| Formula | Symmetry | System | Method | Remark | Result |
|---|---|---|---|---|---|
| zinc-blende GaAs | F-43m | As on Ga's site next to Se on As's site, charge +1, atom: As with 3 As at 2.49 Å and 1 Se at 3.02 Å, part of the defect | PBEsol ΔSCF on r2SCAN geometries | such values missed their lab check; one k-point can split like atoms by about 0.3 eV | core-level As 3d binding-energy shift (relative to the perfect crystal) 0.98 eV |
| c-BAs | - | defect pair of an As-on-B antisite and the H interstitial (As_B–H_i), charge -1, atom: As with 3 B at 2.03 to 2.05 Å and 1 As at 2.59 Å, bonded to the defect's own As | r2SCAN ΔSCF | such values missed their lab check; one k-point can split like atoms by about 0.3 eV; less sure, as charge may have moved towards the hole | core-level As 3d binding-energy shift (relative to the perfect crystal) -1.23 eV; final-state (screening) part of the As 3d shift (relative to the perfect crystal) -0.31 eV |
| 4H-SiC | - | defect pair of an As-on-Si substitution and a Si-on-C antisite (As_Si–Si_C), 4H polytype, charge -1, on the C site with 4 Si at 1.88 to 1.90 Å and the Si site with 4 C at 1.88 to 1.89 Å, atom: As with 3 C at 2.06 to 2.07 Å and 1 Si at 2.23 Å, part of the defect | r2SCAN ΔSCF | such values missed their lab check | core-level As 3d binding-energy shift (relative to As on Si's site at charge +1) -2.85 eV; initial-state part of the As 3d shift (relative to As on Si's site at charge +1) -2.51 eV; final-state (screening) part of the As 3d shift (relative to As on Si's site at charge +1) -0.34 eV |
| Al2O3 on Ga-terminated GaAs(001) | - | As atom (bonded to 3 Ga at 2.37 to 2.46 Å and 1 Mg at 2.50 Å; bonded to the added Mg; 2.2 Å into the GaAs from the interface) at a Ga dangling bond (backed by two As and one O) with Mg in place of the Ga (charge 0; at the interface) in a stack | HSE06 ΔSCF | atoms' shifts narrowly missed their lab check; one small model of the interface; includes a wider rearrangement of the stack; atoms move off their sites; the defect has rebonded away from its first site | core-level As 3d binding-energy shift (relative to the same atom without the defect) -0.29 eV |